| crystal | system | theory | remark | activation energy E$_{a}$ [eV] | ΔE‡_rev (adsorbed products) [eV] |
|---|---|---|---|---|---|
| silanol-terminated SiO$_{2}$(101) in the α-cristobalite structure, α$_{OH}$ = 4.9 OH/nm² (single silanols only) | reaction O-AlEt2* → O-AlHEt* + CH2=CH2 (β-hydride elimination; following O-H* + AlEt3 → O-AlEt2* + C2H6; the grafted Al is bonded to one O and one OH of the surface), 1.63 nm² cell | ωB97M-V//r2SCAN+rVV10 with a CCSD(T) cluster correction | not checked against measurements | 2.24 | 0.79 |